Simulation summary

[r2SCAN+rVV10 shifted to the HSE06 gap] SrGe2As2 [P42mc]: refractive index n (λ → ∞) = 3.48, high-frequency dielectric constant = 12.1, n at 589 nm = 4.66, birefringence Δn at long wavelengths = 0.389, birefringence at a wavelength of 589 nm = 0.757, lowest photon energy with direct absorption coefficient α_dir ≥ 1 μm⁻¹ = 1.50 eV
[r2SCAN+U shifted to the HSE06 gap] SmMn(SeO3)2Cl [P-1]: refractive index n (λ → ∞) = 1.86, high-frequency dielectric constant = 3.44, n at 589 nm = 1.89, birefringence Δn at long wavelengths = 0.044, birefringence at a wavelength of 589 nm = 0.046, Abbe's number = 39
[r2SCAN+rVV10 shifted to the HSE06 gap] KTl₂BiCl₆ [R3]: refractive index n (λ → ∞) = 1.92, high-frequency dielectric constant = 3.67, n at 589 nm = 1.97, birefringence Δn at long wavelengths = 0.030, birefringence at a wavelength of 589 nm = 0.033, Abbe's number = 22
[r2SCAN+rVV10 shifted to the HSE06 gap] C8H18Cl4Si2 [P-1]: refractive index n (λ → ∞) = 1.66, high-frequency dielectric constant = 2.75, n at 589 nm = 1.68, birefringence Δn at long wavelengths = 0.028, birefringence at a wavelength of 589 nm = 0.027, Abbe's number = 45
[r2SCAN+rVV10 shifted to the HSE06 gap] C₁₀H₁₀O₄ [P-1]: refractive index n (λ → ∞) = 1.72, high-frequency dielectric constant = 2.95, n at 589 nm = 1.76, birefringence Δn at long wavelengths = 0.378, birefringence at a wavelength of 589 nm = 0.424, Abbe's number = 25
[r2SCAN+rVV10 shifted to the HSE06 gap] C₁₀H₉NO₆ [P-1]: refractive index n (λ → ∞) = 1.76, high-frequency dielectric constant = 3.09, n at 589 nm = 1.81, birefringence Δn at long wavelengths = 0.434, birefringence at a wavelength of 589 nm = 0.485, Abbe's number = 21
[r2SCAN+rVV10 shifted to the HSE06 gap] Ra₃SrTe₄ [Cmmm]: refractive index n (λ → ∞) = 2.30, high-frequency dielectric constant = 5.29, n at 589 nm = 2.49, birefringence Δn at long wavelengths = 0.004, birefringence at a wavelength of 589 nm = 0.007, lowest photon energy with direct absorption coefficient α_dir ≥ 1 μm⁻¹ = 2.75 eV
[r2SCAN+rVV10 shifted to the HSE06 gap] C₁₄H₁₄MoO₆ [P-1]: refractive index n (λ → ∞) = 1.83, high-frequency dielectric constant = 3.34, n at 589 nm = 1.88, birefringence Δn at long wavelengths = 0.127, birefringence at a wavelength of 589 nm = 0.136, Abbe's number = 21
[r2SCAN shifted to the HSE06 gap] RaCe₂CoS₅ [I4/mcm]: refractive index n (λ → ∞) = 2.43, high-frequency dielectric constant = 5.92, n at 589 nm = 2.64, birefringence Δn at long wavelengths = 0.063, birefringence at a wavelength of 589 nm = 0.195, lowest photon energy with direct absorption coefficient α_dir ≥ 1 μm⁻¹ = 2.39 eV
[r2SCAN shifted to the HSE06 gap] rhombohedral KNbO3 [R3m]: refractive index n (λ → ∞) = 2.14, high-frequency dielectric constant = 4.59, n at 589 nm = 2.22, birefringence Δn at long wavelengths = 0.086, birefringence at a wavelength of 589 nm = 0.098, Abbe's number = 22; vs expt.: KNbO3 (Amm2): refractive index = 2.33 (at 633 nm), electronic permittivity = 4.69; KNbO3 (orthorhombic, Amm2): size of the birefringence = 0.1323 (single crystal, at 1064 nm)
[r2SCAN+rVV10 shifted to the HSE06 gap] Cs₂FeTiS₄ [Fddd]: refractive index n (λ → ∞) = 2.07, high-frequency dielectric constant = 4.30, n at 589 nm = 2.37, birefringence Δn at long wavelengths = 0.368, birefringence at a wavelength of 589 nm = 0.948, lowest photon energy with direct absorption coefficient α_dir ≥ 1 μm⁻¹ = 2.28 eV
[r2SCAN+rVV10 shifted to the HSE06 gap] HgCl2 [Pnma]: refractive index n (λ → ∞) = 1.95, high-frequency dielectric constant = 3.80, n at 589 nm = 2.00, birefringence Δn at long wavelengths = 0.261, birefringence at a wavelength of 589 nm = 0.288, Abbe's number = 28; vs expt.: refractive index = 1.859 (at 589 nm, 298 K)
[r2SCAN+U shifted to the HSE06 gap] Fe₃O₄ [P2/m]: refractive index n (λ → ∞) = 2.38, high-frequency dielectric constant = 5.66, n at 589 nm = 2.22, birefringence Δn at long wavelengths = 0.080, birefringence at a wavelength of 589 nm = 0.298, lowest photon energy with direct absorption coefficient α_dir ≥ 1 μm⁻¹ = 1.21 eV; vs expt.: Fe3O4 (Fd-3m): refractive index = 2.42 (at 589 nm, 298 K)
[r2SCAN+U shifted to the HSE06 gap] V₄O₇F₅ [P1]: refractive index n (λ → ∞) = 2.14, high-frequency dielectric constant = 4.57, n at 589 nm = 2.28, birefringence Δn at long wavelengths = 0.167, birefringence at a wavelength of 589 nm = 0.262, lowest photon energy with direct absorption coefficient α_dir ≥ 1 μm⁻¹ = 2.54 eV
[r2SCAN shifted to the HSE06 gap] Li₂TiOS₂ [P2₁/c]: refractive index n (λ → ∞) = 2.23, high-frequency dielectric constant = 4.98, n at 589 nm = 2.36, birefringence Δn at long wavelengths = 0.292, birefringence at a wavelength of 589 nm = 0.381, Abbe's number = 12
[r2SCAN+rVV10 shifted to the HSE06 gap] C₈H₅FeNO₂S [P-1]: refractive index n (λ → ∞) = 1.83, high-frequency dielectric constant = 3.35, n at 589 nm = 1.87, birefringence Δn at long wavelengths = 0.226, birefringence at a wavelength of 589 nm = 0.243, Abbe's number = 27